Simulation summary

formula; symmetry; case; functional; remark; result; experiment
HfNi2Sn2Zr; #160; -; DFT-PBE; -; hole effective mass mh* harmonically averaged over directions 0.626 m_0; -
AlGaNP; #160; -; DFT-PBE; -; "modulus of rigidity (Hill average) 45.52 GPa; VRH Young's modulus 118.7 GPa; c11 152.1 GPa; c12 72.00 GPa; c13 59.97 GPa; c33 228.8 GPa"; -
B2 WMo; Pm-3m; (110) surface, 4.5 Å film; DFT-PBE; -; D(E) averaged from about 0.2 eV below to about 0.2 eV above EF 0.870 states/eV per atom; -
Ga2BAsSb2; Imm2; (100) surface, 7.9 Å film; DFT-r2SCAN; doubtful: it includes the strain energy of another functional's geometry; surface formation energy 0.45 J m-2; -
GaSb-I(110) slab; -; 8.6 Å thin film; PBEsol+D3(BJ); -; E_vac − E_CBM 3.85 eV; electron affinity 4.06 eV (single crystal, (110) face, photoelectric threshold minus gap)
MoSeTe; -; neutral Se-on-Mo antisite in a sheet, 36-atom cell; DFT-PBE; doubtful; E_vac − E_CBM 4.69 eV; -
MoTe4W; #12; ultrathin sheet, 4L; PBE0@PBE; -; calculated lowest direct bandgap 2.008 eV; -
CoNiSi6Ti; #8; silver dopant on a nickel site (Ag_Ni), 1/4 substitution; DFT (LDA); -; energy of substitution 2.98 eV; -
AgMgSb(110) slab; #216; 4.6 Å thin film; PBE+D3(BJ); -; D(E) averaged from about 0.2 eV below to about 0.2 eV above EF 0.111 states/eV per atom; -
AgAl; #187; neutral aluminum self-interstitial (Al_i), (0001)-oriented, in-plane biaxial strain of +0.8%, supercell size 36 atoms; DFT-PBEsol; -; maximum host-atom displacement 2.035 Å; -
AlIr2Ti; #123; neutral vacancy on the iridium sublattice (V_Ir), 32-atom supercell, elemental reference states; MACE-MPA-0 (machine-learned potential); -; ΔEf 2.15 eV; -
AlAs6GaIn4; #8; -; DFT-r2SCAN; -; "a-axis lattice constant 7.303 Å; b lattice parameter 12.63 Å; unit-cell edge length c 7.303 Å; mass density 5.263 g/cc; mean nearest-neighbour distance 2.518 Å; lattice angle β of the conventional cell 109.7 deg"; -
GeSn; #186; -; DFT-r2SCAN; -; average volume per atom 28.7 Å³/atom; -
IrNbSi(001) slab; #62; 14.5 Å thin film; PET-OMAD-S (machine-learned potential); -; surface formation energy 2.88 J m-2; -
MgHg4Te5; I-4m2; (100) surface, 4.6 Å film; DFT-PBE; -; calculated lowest direct bandgap 1.744 eV; -
gamma-AlTi; -; zirconium dopant on a titanium site (Zr_Ti), 6.25% Zr doping; DFT-PBEsol; -; "a-axis lattice constant 2.809 Å; unit-cell edge length c 4.049 Å; mean dopant–neighbour distance over the 12 closest atoms 2.870 Å; per-atom volume change ΔV/V0 1.233 %"; -
GeNi2Si; -; thin film exposing the (100) face, thickness ~9 Å, Pd replacing the outermost Ge atoms; DFT-PBE; -; D(E) averaged from about 0.2 eV below to about 0.2 eV above EF 0.504 states/eV per atom; -
As2I2MoW; -; ultrathin sheet; optB88-vdW; doubtful; workfunction 3.18 eV; -
AlN; -; thin film exposing the (10-10) face, thickness ~8 Å, Sc replacing the outermost Al atoms; DFT-PBEsol; -; IP 3.67 eV; -
beta-Ge3N4; #176; bismuth dopant on a germanium site (Bi_Ge), 1/12 substitution; vdW-DF-cx; doubtful; "M_tot per cell 0.500 μ_B; maximum local spin moment 0.102 μ_B"; -
InNi2Sb(100) slab; #31; 3.8 Å thin film; DFT-r2SCAN; -; workfunction 4.35 eV; -
Fe2Mn; P-3m1; (0001) surface, 11.9 Å film; DFT-PBEsol; "not the ground state; doubtful"; net magnetization 0.34 μB per atom; -
Hg2Sr3; #127; neutral vacancy on the strontium sublattice (V_Sr) (4-fold site), Sr-rich case, periodic cell with 30 atoms; PET-MAD-S 1.6 (machine-learned potential); -; ΔEf 0.92 eV; -
rhombohedral BN; -; -; rev-vdW-DF2; -; "a-axis lattice constant 2.513 Å; unit-cell edge length c 9.739 Å; mass density 2.321 g/cc; mean nearest-neighbour distance 1.451 Å; average interlayer spacing 3.247 Å"; a = 2.504, c = 10 Å (r-BN, 298 K, X-ray structural analysis), density 2.25 g/cm³ (rhombohedral)